DFT results

r2SCAN+rVV10 predicts that cubic Mo(100) on tetragonal SrTiN2(001) has a shortest film–substrate distance of 1.93 angstrom and an interface dipole Δ of 2.78 eV.
r2SCAN+rVV10 with HSE06 band edges gives orthorhombic NiSi(001) deposited on monoclinic CaGa4O7(110) (remark: this method failed a lab check: a barrier's change between two metals on one substrate) a barrier height ΦBn of 0.547 eV and a barrier height ΦBp of 3.94 eV.
r2SCAN+rVV10 predicts that monoclinic TaSb2(20-1) on tetragonal K2MgH4(001) has a shortest film–substrate distance of 3.41 angstrom and an interface dipole Δ of 1.29 eV.
r2SCAN+rVV10 gives rhombohedral Y6WO12(11-20) on orthorhombic Ba2ZnAs2(110) a W_sep of 1.22 J m-2, a shortest film–substrate distance of 2.62 angstrom and an interface dipole Δ of -0.695 eV.
r2SCAN+rVV10 gives cubic Na(110) on tetragonal CuBSe2(101) a shortest film–substrate distance of 2.61 angstrom and an interface dipole Δ of -1.85 eV.
r2SCAN+rVV10 predicts that cubic Fe(110) on cubic ZnSe(110) (remark: this method failed a lab check: work of separation) has a W_sep of 1.84 J m-2.
r2SCAN+rVV10 with HSE06 band edges predicts that rhombohedral CuFeO2(01-12) on cubic MgO(100) has a band offset VBM(film) − VBM(substrate) of 1.84 eV and a band offset CBM(film) − CBM(substrate) of -3.13 eV.
r2SCAN+rVV10 predicts that hexagonal AuSn(10-10) on hexagonal Ru(10-10) has a W_sep of 3.14 J m-2, a shortest film–substrate distance of 2.69 angstrom and a ΔΦ (film relative to the substrate) of -0.547 eV.
r2SCAN+rVV10 gives cubic PtAl(100) on tetragonal Mo2N(001) a W_sep of 2.70 J m-2, a shortest film–substrate distance of 2.34 angstrom and a ΔΦ (film relative to the substrate) of 0.795 eV.
r2SCAN+rVV10 gives Au(111) on Al2SiO5(101) (andalusite structure) (remark: this method failed a lab check: a work of adhesion's change between two substrates) a W_sep of 0.480 J m-2, an adhesion energy Wad (capped at twice the metal's surface energy) of 0.479 J m-2 and a θc of 127 degrees.
r2SCAN+rVV10 with HSE06 band edges gives monoclinic Cu2SiSe3(010) on tetragonal AlGaAs2(112) [zincblende (110)] a band offset VBM(film) − VBM(substrate) of 0.300 eV and a band offset CBM(film) − CBM(substrate) of -0.0371 eV.
r2SCAN+rVV10 predicts that rhombohedral InF3(01-12) on hexagonal ZnO(11-20) has a W_sep of 1.74 J m-2, a shortest film–substrate distance of 2.04 angstrom and an interface dipole Δ of 1.21 eV.